Calculated properties

B3LYP-D4/C-PCM gives the second transition state in the aqueous cleavage of the Si-Si bond of Si(OH)3-SiH2CH3 (a cluster model of carbon-doped silicon) by HF (3 further explicit waters, etchant at 1 mol/L, associative path; at this point: Si-Si breaks and 3 H transfers) a Si-Si distance (bond to the leaving group) of 3.378 Å and a magnitude of the imaginary frequency of 111 cm-1.
B3LYP-D4/C-PCM predicts that the second transition state in the aqueous cleavage of the Si-Si bond of Si(OH)-Si at a corner of a ten-atom cage cut from silicon and capped with H, as on a (111) face (a cluster model of silicon) by HF with H3O⁺ (3 further explicit waters, etchant at 1 mol/L, its parts already together, associative path; at this point: Si-Si breaks and 3 H transfers) has a Si-Si distance (bond to the leaving group) of 4.413 Å and a magnitude of the imaginary frequency of 653 cm-1.
B3LYP-D4/C-PCM gives the first transition state in the aqueous oxidation of the Si-Si bond of Si(OH)3-SiH2F (a cluster model of silicon) by HO2⁻ (3 further explicit waters, etchant at 1 mol/L, multistep oxidation; at this point: Si-O forms and H transfer) a Si-Si distance (bond to the leaving group) of 2.358 Å and a magnitude of the imaginary frequency of 798 cm-1.
B3LYP-D4/C-PCM predicts that the first intermediate in the aqueous cleavage of the Si-Si bond of SiF3-SiF3 (a cluster model of silicon) by F⁻ (3 further explicit waters, etchant at 1 mol/L, associative path; at this point: adduct) has a Si-Si distance (bond to the leaving group) of 2.343 Å, a Si-O distance (new bond) of 1.667 Å and an angle between the new bond and the bond to the leaving group of 122 degrees.
B3LYP-D4/C-PCM gives the first transition state in the aqueous cleavage of the Si-Si bond of SiH3-SiH3 (a cluster model of silicon) by water (6 further explicit waters, in pure water, associative path; at this point: Si-O forms and 2 H transfers) a Si-Si distance (bond to the leaving group) of 2.346 Å, a magnitude of the imaginary frequency of 118 cm-1, a Si-O distance (forming bond) of 2.239 Å and an angle between the forming bond and the bond to the leaving group of 86 degrees.
B3LYP-D4/C-PCM predicts that the third intermediate in the aqueous cleavage of the Si-Si bond of SiHF-Si on an edge of a ten-atom cage cut from silicon and capped with H, as on a (100) face (a cluster model of silicon) by F⁻ with NH4⁺ (3 further explicit waters, etchant at 1 mol/L, its parts already together, associative path; at this point: with the bond broken and a new group on the center) has a Si-Si distance (bond to the leaving group) of 4.890 Å, a Si-O distance (new bond) of 2.026 Å and an angle between the new bond and the bond to the leaving group of 31 degrees.
B3LYP-D4/C-PCM predicts that the second transition state in the aqueous cleavage of the Si-Si bond of SiH2F-SiH3 (a cluster model of silicon) by water (helped by NH3) (3 further explicit waters, etchant at 1 mol/L, associative path; at this point: Si-Si breaks) has a Si-Si distance (bond to the leaving group) of 3.136 Å and a magnitude of the imaginary frequency of 76 cm-1.
B3LYP-D4/C-PCM gives the second intermediate in the aqueous cleavage of the Si-Si bond of SiH(SiH3)(OH)-SiH3 (a cluster model of silicon) by F⁻ with NH4⁺ (3 further explicit waters, etchant at 1 mol/L, its parts already together, associative path; at this point: with the bond broken and a new group on the center) a Si-Si distance (bond to the leaving group) of 4.105 Å, a Si-F distance (new bond) of 1.643 Å and an angle between the new bond and the bond to the leaving group of 100 degrees.
B3LYP-D4/C-PCM gives the first transition state in the aqueous oxidation of the Si-Si bond of SiH2-Si on an edge of a ten-atom cage cut from silicon and capped with H, as on a (100) face (a cluster model of silicon) by ClO⁻ (3 further explicit waters, etchant at 1 mol/L, multistep oxidation; at this point: Si-O forms) a Si-Si distance (bond to the leaving group) of 2.417 Å, a magnitude of the imaginary frequency of 88 cm-1, a Si-O distance (forming bond) of 2.256 Å and an angle between the forming bond and the bond to the leaving group of 176 degrees.
B3LYP-D4/C-PCM predicts that the intermediate in the aqueous oxidation of the Si-Si bond of SiH2(SiH3)-SiH3 (a cluster model of silicon) by H2O2 (6 further explicit waters, etchant at 1 mol/L, multistep oxidation; at this point: with the bond whole) has a Si-Si distance (bond to the leaving group) of 2.360 Å.
ωB97X-D3(BJ) gives the gas-phase reaction CoCp(CO) + Si(OH)3(Si(OH)3) → Co(Si(OH)3)2Cp(CO) (second reactant: a molecular model of an oxygen vacancy, which is an Si-Si bond; surface modeled: silica) a Si-Si distance (broken bond, in the product) of 2.98 Å, a Si-Si Mayer bond order (broken bond, in the product) of 0.13, a Co-Si distance (new bond in the product) of 2.21 Å and a Hirshfeld charge on the Co in the product of -0.06 e.
B3LYP-D4/C-PCM predicts that the intermediate in the aqueous oxidation of the Si-Si bond of SiF2-Si on an edge of a ten-atom cage cut from silicon and capped with H, as on a (100) face (a cluster model of silicon) by peracetic acid with HF (3 further explicit waters, etchant at 1 mol/L, its parts already together, multistep oxidation; at this point: adduct) has a Si-Si distance (bond to the leaving group) of 2.370 Å, a Si-O distance (new bond) of 1.804 Å and an angle between the new bond and the bond to the leaving group of 83 degrees.
B3LYP-D4/C-PCM gives the fourth intermediate in the aqueous cleavage of the Si-Si bond of SiF3-SiH3 (a cluster model of silicon) by NH2O⁻ (3 further explicit waters, etchant at 1 mol/L, associative path; at this point: adduct) a Si-Si distance (bond to the leaving group) of 2.403 Å.
B3LYP-D4/C-PCM predicts that the first transition state of HF2⁻-induced aqueous scission of the Si-Si bond in SiF3-SiH(SiH3)2, a silicon cluster model (3 further explicit waters, etchant at 1 mol/L, associative path; at this point: Si-F forms and H transfer) has a Si-Si distance (bond to the leaving group) of 2.320 Å, a magnitude of the imaginary frequency of 134 cm-1, a Si-F distance (forming bond) of 2.335 Å and an angle between the forming bond and the bond to the leaving group of 76 degrees.